Computed values

crystal  symmetry  case  theory  remark  result
alpha-aluminum(III) oxide  R-3c, #167  Al_i, net spin 1 μB at charge 0 and 0 μB at charge -1, in a metastable form at charge 0  DD-r2SCAN + one-dimensional multiphonon theory with HSE06 coupling  from an extrapolated curve; such values missed their lab check badly, and real capture can be far faster  direct MPE electron capture cross section at 300 K (initial charge 0) 7.9e-15 cm²
wurtzite zinc monoxide  P63mc, #186  Ru_Zn, net spin 1 μB at charge +3 and 0 μB at charge +2  HSE06 + one-dimensional multiphonon theory  other routes probably dominate; such values missed their lab check badly, and real capture can be far faster  direct MPE electron capture cross section at 300 K (initial charge +3) 3.2e-21 cm²; direct MPE electron capture cross section at 150 K (initial charge +3) 2e-22 cm²; direct MPE electron capture cross section at 450 K (initial charge +3) 3.9e-20 cm²; C_n (300 K, direct multiphonon capture, defect charge q = +3 before capture) 7.5e-14 cm³/s; local Arrhenius activation energy of the electron-capture cross-section σ_n at about 300 K, trap charge +3 before capture 0.15 eV
alpha-quartz silicon(IV) oxide  -  Zr_Si-Zr_Si complex, net spin 1 μB at charge +1 and 0 μB at charge 0  r2SCAN + one-dimensional multiphonon theory with HSE06 coupling  it has rearranged away from the named sites; the pair isn't bound at some charges; from an extrapolated curve; other routes probably dominate; such values missed their lab check badly, and real capture can be far faster  direct non-radiative multiphonon capture cross-section for holes at 300 K, defect initially in charge state 0 3.2e-23 cm²
ordered Hf0.5Zr0.5O2  Pc, #7  H_i-Mg_Hf complex, net spin 1 μB at charge 0 and 0 μB at charge -1, in a metastable form at charge -1  DD-r2SCAN + one-dimensional multiphonon theory with HSE06 coupling  one charge is never the lowest (negative U); the host also self-traps holes; from an extrapolated curve; near or past the s-wave limit, so it only shows fast capture; such values missed their lab check badly, and real capture can be far faster  direct non-radiative multiphonon capture cross-section for holes at 300 K, defect initially in charge state -1 4.7e-13 cm²
tetragonal rutile tin(IV) oxide  -  Ni_Sn, net spin 0 μB at charge 0 and 1 μB at charge -1, in a metastable form at charge -1  DD-r2SCAN + one-dimensional multiphonon theory with HSE06 coupling  a lower electronic state was found; from an extrapolated curve; depends on where the coupling is taken; such values missed their lab check badly, and real capture can be far faster  direct MPE electron capture cross section at 300 K (initial charge 0) 3.2e-21 cm²
wurtzite AlN  P63mc  Zn on Al's site next to a vacancy of Al, net spin 3 μB at charge -1 and 2 μB at charge -2  r2SCAN + one-dimensional multiphonon theory with HSE06 coupling  the spin is unsure; the pair isn't bound at some charges; from an extrapolated curve; other routes probably dominate; such values missed their lab check badly, and real capture can be far faster  direct non-radiative multiphonon capture cross-section for holes at 300 K, defect initially in charge state -2 4.5e-19 cm²
beta-gallium sesquioxide  -  v_Ga-N_O complex, on the Ga site with 4 O neighbours at a mean 1.84 Å and the O site with 3 Ga neighbours at a mean 1.87 Å, net spin 2 μB at charge 0 and 1 μB at charge -1  DD-r2SCAN + one-dimensional multiphonon theory with HSE06 coupling  one charge is never the lowest (negative U); the host also self-traps holes; from an extrapolated curve; other routes probably dominate; such values missed their lab check badly, and real capture can be far faster  direct non-radiative multiphonon capture cross-section for holes at 300 K, defect initially in charge state -1 5e-22 cm²
monoclinic zirconium(IV) oxide  P21/c, #14  substitutional vanadium impurity at the Zr site, net spin 1 μB at charge 0 and 2 μB at charge -1  r2SCAN + one-dimensional multiphonon theory with HSE06 coupling  the host also self-traps holes; from an extrapolated curve; other routes probably dominate; such values missed their lab check badly, and real capture can be far faster  direct non-radiative multiphonon capture cross-section for holes at 300 K, defect initially in charge state -1 7.2e-18 cm²
diamond cubic elemental silicon  -  C_i-Pt_Si complex, net spin 1 μB at charge +1 and 0 μB at charge 0, in a metastable form at charge +1  HSE06 + one-dimensional multiphonon theory  the same atoms are lower as another defect; the spin is unsure; from an extrapolated curve; such values missed their lab check badly, and real capture can be far faster  direct non-radiative multiphonon capture cross-section for holes at 300 K, defect initially in charge state 0 3e-14 cm²; direct non-radiative multiphonon capture cross-section for holes at 150 K, defect initially in charge state 0 5.4e-14 cm²; direct non-radiative multiphonon capture cross-section for holes at 450 K, defect initially in charge state 0 2.1e-14 cm²; hole capture coefficient C_p at 300 K by direct multiphonon capture, initial charge state 0 4.7e-07 cm³/s; activation energy of the hole capture cross section near 300 K for charge state 0 -0.02 eV
cubic Y2O3  Ia-3  Hf on Y's site, on the Y site with 6 O neighbours at a mean 2.28 Å, net spin 1 μB at charge 0 and 0 μB at charge -1, in a metastable form at charge 0  r2SCAN + one-dimensional multiphonon theory with HSE06 coupling  such values missed their lab check badly, and real capture can be far faster  direct MPE electron capture cross section at 300 K (initial charge 0) 1.3e-17 cm²
4H-SiC  P63mc  P on C's site next to interstitial H, on the quasi-cubic site of C, net spin 1 μB at charge +1 and 0 μB at charge 0, in a metastable form at charge +1  HISS + one-dimensional multiphonon theory with HSE06 coupling  one charge is never the lowest (negative U); near or past the s-wave limit, so it only shows fast capture; such values missed their lab check badly, and real capture can be far faster  direct non-radiative multiphonon capture cross-section for holes at 300 K, defect initially in charge state 0 4e-14 cm²
rutile TiO2  P42/mnm  Cu on Ti's site, net spin 2 μB at charge -1 and 1 μB at charge -2  DD-r2SCAN + one-dimensional multiphonon theory with HSE06 coupling  depends on the cell's size; the host also self-traps holes; other routes probably dominate; such values missed their lab check badly, and real capture can be far faster  direct non-radiative multiphonon capture cross-section for holes at 300 K, defect initially in charge state -2 8.1e-18 cm²
monoclinic hafnium(IV) oxide  -  v_O-Mg_Hf complex, on the O site with 4 Hf neighbours at a mean 2.20 Å, net spin 1 μB at charge -1 and 0 μB at charge -2, in a metastable form at charge -1  DD-r2SCAN + one-dimensional multiphonon theory with HSE06 coupling  depends on where the coupling is taken; such values missed their lab check badly, and real capture can be far faster  direct MPE electron capture cross section at 300 K (initial charge -1) 3.6e-19 cm²
zinc-blende GaAs  F-43m  Zr on Ga's site, net spin 0 μB at charge +1 and 1 μB at charge 0  r2SCAN + one-dimensional multiphonon theory with HSE06 coupling  from an extrapolated curve; other routes probably dominate; depends on where the coupling is taken; such values missed their lab check badly, and real capture can be far faster  direct MPE electron capture cross section at 300 K (initial charge +1) 6.4e-21 cm²
indium gallium zinc oxide (InGaZnO4)  P2/m, #10  Sn_Ga-Li_Zn complex, with its cations ordered, net spin 1 μB at charge +1 and 0 μB at charge 0  HISS + one-dimensional multiphonon theory with HSE06 coupling  from an extrapolated curve; such values missed their lab check badly, and real capture can be far faster  direct non-radiative multiphonon capture cross-section for holes at 300 K, defect initially in charge state 0 1.6e-15 cm²
carbon (C)  Fd-3m, #227  v_C-As_C complex, net spin 2 μB at charge +1 and 1 μB at charge 0  HSE06 + one-dimensional multiphonon theory  the carrier changes its orbital on the way; other routes probably dominate; such values missed their lab check badly, and real capture can be far faster  direct non-radiative multiphonon capture cross-section for holes at 300 K, defect initially in charge state 0 6.1e-17 cm²; direct non-radiative multiphonon capture cross-section for holes at 150 K, defect initially in charge state 0 8.2e-17 cm²; direct non-radiative multiphonon capture cross-section for holes at 450 K, defect initially in charge state 0 5.8e-17 cm²; hole capture coefficient C_p at 300 K by direct multiphonon capture, initial charge state 0 9.1e-10 cm³/s; activation energy of the hole capture cross section near 300 K for charge state 0 -0.01 eV
bixbyite In2O3  Ia-3  Cd on In's site, on the In site with 6 O neighbours at a mean 2.19 Å, net spin 1 μB at charge 0 and 0 μB at charge -1  HSE06 + one-dimensional multiphonon theory  other routes probably dominate; such values missed their lab check badly, and real capture can be far faster  direct MPE electron capture cross section at 300 K (initial charge 0) 6.5e-24 cm²; direct MPE electron capture cross section at 150 K (initial charge 0) 1.4e-24 cm²; direct MPE electron capture cross section at 450 K (initial charge 0) 3.1e-23 cm²; C_n (300 K, direct multiphonon capture, defect charge q = 0 before capture) 1.6e-16 cm³/s; local Arrhenius activation energy of the electron-capture cross-section σ_n at about 300 K, trap charge 0 before capture 0.09 eV
hexagonal La2O3  P-3m1  Ge on La's site, net spin 0 μB at charge -1 and 1 μB at charge -2  HISS + one-dimensional multiphonon theory with HSE06 coupling  one charge is never the lowest (negative U); one vibration describes it poorly; such values missed their lab check badly, and real capture can be far faster  direct MPE electron capture cross section at 300 K (initial charge -1) 1.1e-24 cm²